{"compound": "hexagonal Co(0001)/KNdTe2(0001) interface", "method": "r2SCAN+rVV10", "shortest distance across the interface [Å]": 3.26, "dipole-induced potential shift at the interface [eV]": 2.50}
{"compound": "Rh(001)/HfSi2(101)", "method": "r2SCAN+rVV10", "remark": "this method failed its lab check", "work of separation (WoS) [J m-2]": 4.95, "work of adhesion (capped at twice the metal surface energy) [J m-2]": 4.95, "contact angle θ [deg]": 53}